First-principles data

Q: What does r2SCAN+rVV10 give for the reaction Ru(EtCp)* + H2 → RuH(EtCp)* + H* (with that H on an atom that held the fragment) on Cu2O(100) with 5.6 bridging OH per nm² (a model of copper's native oxide), carrying the product of O-H* + Ru(EtCp)(NC4H4) → O-Ru(EtCp)* + pyrrole (1.43 nm² supercell) (remark: the precursor's own reaction is doubtful)?
A: The Bader partial charge on the reacting O atom in the transition-state structure is -1.13 e and the Bader partial charge on the reacting Ru atom in the transition-state structure is 0.62 e.

Task: estimate the transition-state theory on ωB97M-V//r2SCAN+rVV10 result for the reaction SiMe2Cl2 → SiMe2Cl* + Cl* (with one of the surface's OH pulled off it and onto the Si in the product's settled form, so that the unit has no bond to the surface; SiMe2Cl2 = dichlorodimethylsilane) on a-Al2O3 slab with 7.2 surface OH per nm² (1.11 nm² surface unit cell, gas-phase pressure of 10 Pa) (remark: r2SCAN+rVV10 missed its lab check on sticking probabilities; a lower path may exist; one patch of a glass that a learned potential made; the slab has a lower form; with estimated vibrations).
Answer: log10[k(250 °C)/s⁻¹] for the adsorbed precursor state reacting 1.2

Q: What does transition-state theory on rev-vdW-DF2//r2SCAN+rVV10 give for the reaction Hf(NMe2)4 → C8H23HfN4* + H* (by C-H scission; Hf(NMe2)4 = tetrakis(dimethylamido)hafnium) at a full inhibitor layer of butylphosphonic acid (bound by BuPO3H2 → PC4H10O3* + ½ H2; 4.8 per nm²), less one molecule per cell, on clean (111) facet of Pt (1.67 nm² surface unit cell, gas-phase pressure of 10 Pa) (remark: not checked against measurements; other bonds change too; the reference layer relaxed to a lower form; with estimated vibrations)?
A: The common logarithm of the net per-site reaction rate in s⁻¹ at 150 °C, competition from other reactions ignored is -19.7, the common logarithm of the net per-site reaction rate in s⁻¹ at 250 °C, competition from other reactions ignored is -17.1 and the common logarithm of the net per-site reaction rate in s⁻¹ at 350 °C, competition from other reactions ignored is -15.3.

Task: estimate the r2SCAN+rVV10 result for the reaction C3H9Si* → CH3* + C2H6Si* at a full inhibitor layer of (dimethylamino)trimethylsilane (bound by SiMe3(NMe2) → SiC3H9* + C2H6N*; 1.1 per nm²) on (2×2)-O/Ru(0001) with 1/4 ML of O at hcp sites (1.76 nm² supercell) (remark: this method missed its lab check on layers' densities and losses).
Answer: energy barrier 0.99 eV